Q: What does HSE06 hybrid DFT give for Al₅Ni₂Nb [#139]?
A: The theoretical band gap Eg is 0.00 eV.

Task: estimate the DFT (PBEsol) result for Pd₄Pt₄Mg [#139].
Answer: lattice parameter along the a axis 8.327 Å, unit-cell edge length c 3.841 Å, ρ 15.34 g/cc, average nearest-neighbor distance 2.742 Å and mean separation ⟨d⟩ between palladium and its 12 closest neighbors 2.755 Å